Computed values

As-doped 4H-SiC (P6₃mc, 1.3×10²¹ cm⁻³, 2.78% of Si sites substituted), periodic array of neutral dopants, site beside 4 C (quasi-cubic), at the undoped r2SCAN lattice, site symmetry 3m, no spin-orbit coupling
functional: LAK on r²SCAN geometries
remark: not checked against measurements; another form is close in energy, and other methods may prefer it
Fermi level above the conduction band edge (undoped host with as many electrons in rigid bands): 0.370 eV
density of states at the Fermi level (undoped host with as many electrons in rigid bands): 7.9e+21 per eV per cm³

SiGe (space group F-43m) doped with 2.2×10²⁰ cm⁻³ Sb occupying 0.926% of the Si sublattice, ordered alloy, periodic array of neutral dopants, at the undoped r2SCAN lattice, no spin-orbit coupling
functional: LAK on r²SCAN geometries
remark: not checked against measurements
Fermi level above the conduction band edge: 0.102 eV

R3m InGaZnO₄ with Ti substituted for 4% of the Ga atoms (4.9×10²⁰ cm⁻³), crystal with Ga and Zn in separate layers, periodic array of neutral dopants, at the undoped r2SCAN lattice, no spin-orbit coupling
functional: LAK on r²SCAN geometries
remark: not checked against measurements
Fermi level above the conduction band edge (undoped host with as many electrons in jellium): 0.763 eV

Re-substituted 2H-MoSe₂ (P63/mmc, 12.5% of the Mo sublattice, 2.0×10²¹ dopants/cm³), bulk layered crystal, periodic array of neutral dopants, at the undoped r2SCAN+rVV10 lattice, no spin-orbit coupling
functional: r²SCAN on r²SCAN+rVV10 geometries
remark: not checked against measurements; the sampled k-points may miss some valleys
Fermi level above the conduction band edge (undoped host with as many electrons in jellium): 0.240 eV

zinc-blende SiC (3C, F-43m) containing 7.6×10²⁰ Te atoms/cm³ in place of 1.56% of the C atoms, periodic array of neutral dopants, at the undoped r2SCAN lattice, no spin-orbit coupling
functional: TASK on r²SCAN geometries
remark: not checked against measurements
Fermi level above the conduction band edge (undoped host with as many electrons in jellium): 0.691 eV

Te-substituted 3C-SiC (F-43m) at a doping level of 1.8×10²¹ atoms/cm³ (3.7% of Si lattice positions), periodic array of neutral dopants, at the undoped r2SCAN lattice, site symmetry -43m, no spin-orbit coupling
functional: r²SCAN
remark: not checked against measurements; another form is close in energy, and other methods may prefer it; the Fermi level is uncertain
Fermi level above the conduction band edge: 1.019 eV

tin-doped R3m InGaZnO₄ with a dopant concentration of 3.1×10²¹ cm⁻³ (25% of the gallium sites), crystal with Ga and Zn in separate layers, periodic array of neutral dopants, at the undoped r2SCAN lattice, no spin-orbit coupling
functional: r²SCAN
remark: not checked against measurements
Fermi level above the conduction band edge (undoped host with as many electrons in rigid bands): 1.979 eV
density of states at the Fermi level (undoped host with as many electrons in rigid bands): 3.4e+21 per eV per cm³

bulk SnO₂ (P42/mnm) in which Sb substitutes for 6.25 mol% of the Sn (dopant density 1.7×10²¹ cm⁻³), periodic array of neutral dopants, at the undoped r2SCAN lattice, no spin-orbit coupling
functional: HSE06 on r²SCAN geometries
remark: not checked against measurements
Fermi level above the conduction band edge (undoped host with as many electrons in jellium): 1.672 eV

Si3Ge (P-4m2) with Te on 2.08% of the Si sites (7.5×10²⁰ cm⁻³), ordered alloy, periodic array of neutral dopants, site beside 2 Si and 2 Ge, at the undoped r2SCAN lattice, site symmetry mm2, no spin-orbit coupling
functional: LAK on r²SCAN geometries
remark: not checked against measurements; another form is close in energy, and other methods may prefer it
Fermi level above the conduction band edge (undoped host with as many electrons in rigid bands): 0.499 eV
density of states at the Fermi level (undoped host with as many electrons in rigid bands): 7.3e+21 per eV per cm³

cubic In₂O₃ (space group Ia-3) in which H replaces 2.08% of the O atoms (9.5×10²⁰ cm⁻³), periodic array of neutral dopants, at the undoped r2SCAN lattice, no spin-orbit coupling
functional: r²SCAN
remark: not checked against measurements
Fermi level above the conduction band edge (undoped host with as many electrons in rigid bands): 1.207 eV
density of states at the Fermi level (undoped host with as many electrons in rigid bands): 1.6e+21 per eV per cm³

R3m InGaZnO₄ with Ti substituted for 6.25% of the In atoms (7.7×10²⁰ cm⁻³), crystal with Ga and Zn in separate layers, periodic array of neutral dopants, at the undoped r2SCAN lattice, no spin-orbit coupling
functional: LAK on r²SCAN geometries
remark: not checked against measurements; the band is ill-defined, so it's taken as rigid; dopant states pin the Fermi level, so the carrier count is an estimate
Fermi level above the conduction band edge: 0.902 eV

tungsten-doped R3m InGaZnO₄ with a dopant concentration of 3.1×10²¹ cm⁻³ (25% of the gallium sites), crystal with Ga and Zn in separate layers, periodic array of neutral dopants, at the undoped r2SCAN lattice, site symmetry m, no spin-orbit coupling
functional: TASK on r²SCAN geometries
remark: not checked against measurements; another form is close in energy, and other methods may prefer it; dopant states pin the Fermi level, so the carrier count is an estimate
Fermi level above the conduction band edge: 0.850 eV

In₂O₃ (cubic, Ia-3) with 6.25% Sn occupancy of the In sublattice (1.9×10²¹ cm⁻³), periodic array of neutral dopants, site beside 6 O, at the undoped r2SCAN lattice, site symmetry -3, no spin-orbit coupling
functional: TASK on r²SCAN geometries
remark: not checked against measurements; another form is close in energy, and other methods may prefer it
Fermi level above the conduction band edge (undoped host with as many electrons in rigid bands): 1.593 eV
density of states at the Fermi level (undoped host with as many electrons in rigid bands): 2.4e+21 per eV per cm³

SiC (polytype 4H, P63mc) with 7.6×10²⁰ cm⁻³ of P impurities at 1.56% occupancy of the C sublattice, periodic array of neutral dopants, site beside 4 Si (hexagonal), at the undoped r2SCAN lattice, site symmetry 3m, no spin-orbit coupling
functional: r²SCAN
remark: not checked against measurements; another form is close in energy, and other methods may prefer it
Fermi level above the conduction band edge (undoped host with as many electrons in jellium): 0.290 eV

heavily tellurium-doped InP (F-43m, 1.2×10²¹ dopant atoms/cm³ on 6.25% of the phosphorus sites), periodic array of neutral dopants, at the undoped r2SCAN+rVV10 lattice, no spin-orbit coupling
functional: TASK on r²SCAN geometries
remark: not checked against measurements; the sampled k-points may miss some valleys
Fermi level above the conduction band edge: 0.857 eV

GaN in the P63mc structure containing 9.2×10²⁰ sulfur impurities per cubic centimeter on 2.08% of the nitrogen lattice positions, periodic array of neutral dopants, at the undoped r2SCAN lattice, no spin-orbit coupling
functional: LAK on r²SCAN geometries
remark: not checked against measurements
Fermi level above the conduction band edge: 1.119 eV

Si (Fd-3m) with As on 0.463% of the Si sites (2.3×10²⁰ cm⁻³), periodic array of neutral dopants, at the undoped r2SCAN lattice, no spin-orbit coupling
functional: r²SCAN
remark: not checked against measurements
Fermi level above the conduction band edge: 0.120 eV

SiC (polytype 4H, P63mc) with 3.8×10²⁰ cm⁻³ of As impurities at 0.781% occupancy of the C sublattice, periodic array of neutral dopants, site beside 4 Si (hexagonal), at the undoped r2SCAN lattice, site symmetry 3m, no spin-orbit coupling
functional: LAK on r²SCAN geometries
remark: not checked against measurements; another form is close in energy, and other methods may prefer it
Fermi level above the conduction band edge (undoped host with as many electrons in jellium): 0.207 eV

Ti-doped ZnO (P63mc, 6.25% of Zn sites substituted, 2.6×10²¹ cm⁻³), periodic array of neutral dopants, at the undoped r2SCAN lattice, no spin-orbit coupling
functional: TASK on r²SCAN geometries
remark: not checked against measurements; the band is ill-defined, so it's taken as rigid; dopant states pin the Fermi level, so the carrier count is an estimate
Fermi level above the conduction band edge: 1.523 eV

monoclinic β-Ga₂O₃ (C2/m) with 5.56% of the O atoms replaced by Br (3.2×10²¹ cm⁻³), periodic array of neutral dopants, site beside 3 Ga (1 of them tetrahedral), at the undoped r2SCAN lattice, no spin-orbit coupling
functional: LAK on r²SCAN geometries
remark: not checked against measurements; forms that distort the whole host were lower
Fermi level above the conduction band edge: 1.729 eV

bulk SnO₂ (P42/mnm) in which As substitutes for 4.17 mol% of the Sn (dopant density 1.1×10²¹ cm⁻³), periodic array of neutral dopants, at the undoped r2SCAN lattice, no spin-orbit coupling
functional: LAK on r²SCAN geometries
remark: not checked against measurements
Fermi level above the conduction band edge (undoped host with as many electrons in jellium): 1.253 eV

bulk SnO₂ (P42/mnm) in which Nb substitutes for 6.25 mol% of the Sn (dopant density 1.7×10²¹ cm⁻³), periodic array of neutral dopants, at the undoped r2SCAN lattice, no spin-orbit coupling
functional: LAK on r²SCAN geometries
remark: not checked against measurements; dopant states pin the Fermi level, so the carrier count is an estimate
Fermi level above the conduction band edge: 0.319 eV

InP (space group F-43m) doped with 6.1×10²⁰ cm⁻³ Te occupying 3.12% of the P sublattice, periodic array of neutral dopants, at the undoped r2SCAN+rVV10 lattice, no spin-orbit coupling
functional: r²SCAN
remark: not checked against measurements; the sampled k-points may miss some valleys
Fermi level above the conduction band edge (undoped host with as many electrons in jellium): 0.919 eV

GaN (P63mc) with Si on 6.25% of the Ga sites (2.7×10²¹ cm⁻³), periodic array of neutral dopants, at the undoped r2SCAN lattice, no spin-orbit coupling
functional: r²SCAN
remark: not checked against measurements
Fermi level above the conduction band edge (undoped host with as many electrons in jellium): 1.897 eV

Ga-doped ZnO (P63mc, 6.25% of Zn sites substituted, 2.6×10²¹ cm⁻³), periodic array of neutral dopants, at the undoped r2SCAN lattice, no spin-orbit coupling
functional: HSE06 on r²SCAN geometries
remark: not checked against measurements
Fermi level above the conduction band edge: 1.841 eV

monoclinic β-Ga₂O₃ (C2/m) with 8.33% of the Ga atoms replaced by Sn (3.2×10²¹ cm⁻³), periodic array of neutral dopants, site beside 6 O, at the undoped r2SCAN lattice, site symmetry m, no spin-orbit coupling
functional: r²SCAN
remark: not checked against measurements; the Fermi level is uncertain
Fermi level above the conduction band edge: 1.848 eV

3C-SiC (F-43m) with Sb on 6.25% of the Si sites (3.0×10²¹ cm⁻³), periodic array of neutral dopants, at the undoped r2SCAN lattice, no spin-orbit coupling
functional: r²SCAN
remark: not checked against measurements
Fermi level above the conduction band edge (undoped host with as many electrons in rigid bands): 0.960 eV
density of states at the Fermi level (undoped host with as many electrons in rigid bands): 5.6e+21 per eV per cm³

Si₃Ge:Sb (P-4m2, 12.5% of Ge sites, [Sb] = 1.5×10²¹ cm⁻³), ordered alloy, periodic array of neutral dopants, at the undoped r2SCAN lattice, no spin-orbit coupling
functional: r²SCAN
remark: not checked against measurements; the sampled k-points may miss some valleys
Fermi level above the conduction band edge (undoped host with as many electrons in jellium): 0.534 eV

R3m InGaZnO₄ with Sn substituted for 4% of the Ga atoms (4.9×10²⁰ cm⁻³), crystal with Ga and Zn in separate layers, periodic array of neutral dopants, at the undoped r2SCAN lattice, no spin-orbit coupling
functional: r²SCAN
remark: not checked against measurements
Fermi level above the conduction band edge: 0.776 eV

InP (space group F-43m) doped with 3.1×10²⁰ cm⁻³ S occupying 1.56% of the P sublattice, periodic array of neutral dopants, at the undoped r2SCAN+rVV10 lattice, no spin-orbit coupling
functional: TASK on r²SCAN geometries
remark: not checked against measurements; the Fermi level is uncertain; the sampled k-points may miss some valleys
Fermi level above the conduction band edge: 0.679 eV

SiGe (F-43m) with Bi on 1.56% of the Si sites (3.7×10²⁰ cm⁻³), ordered alloy, periodic array of neutral dopants, at the undoped r2SCAN lattice, no spin-orbit coupling
functional: TASK on r²SCAN geometries
remark: not checked against measurements
Fermi level above the conduction band edge: 0.117 eV

As-doped Ge (Fd-3m, 8.1×10²⁰ cm⁻³, 1.85 at.% substitutional As), periodic array of neutral dopants, at the undoped r2SCAN lattice, no spin-orbit coupling, conduction band edge taken at L
functional: TASK on r²SCAN geometries
remark: not checked against measurements; the Fermi level is uncertain; the sampled k-points may miss some valleys
Fermi level above the conduction band edge: 0.479 eV